Computed values

| formula | symmetry | case | method | remark | result |
|---|---|---|---|---|---|
| orthorhombic TaNbAsP | Imm2, no. 44 | (001) in-plane biaxial strain of -3%, no out-of-plane cell relaxation | MACE-MPA-0 (machine-learned potential) | - | energy relative to the unstrained structure 55.29 meV/atom; mean in-plane stress (negative in compression) -19.80 GPa |
| tetragonal Pb2ZrSnO6 | P4/mmm, no. 123 | - | PBEsol | - | electron effective mass 0.27 m_0 |
| tetragonal tungsten disilicide (WSi2) | P4/mmm, no. 123 | constrained to the FeSi2 lattice | PBE | - | density of states within about 0.2 eV of the Fermi energy 0.582 states/eV per atom |
| tetragonal Si2C3 | I-4m2, no. 119 | - | LAK | - | volume per atom 9.5 Å³/atom |
| rhombohedral AuSbAsCl | R3m, no. 160 | - | PBEsol | - | ΔEf -0.05 eV/atom |
| cubic perovskite strontium cobaltite | Pm-3m, no. 221 | (001) in-plane biaxial strain of +1%, no out-of-plane cell relaxation | PBEsol | - | mean nearest-neighbour distance 2.057 Å; shortest Sr–neighbor distance in the first coordination shell 2.687 Å; maximum distance from Sr to its first-shell neighbors 2.700 Å |
| tetragonal Ba3ZrTi2O9 | P4/mmm, no. 123 | (100) in-plane biaxial strain of -3% | rigid-ion Morse (force field) | - | energy relative to the unstrained structure 26.69 meV/atom; mean in-plane stress (negative in compression) -11.18 GPa |
| Hf3SiO8 | P2/m | - | PBEsol | doubtful | theoretical electronic band gap 2.91 eV |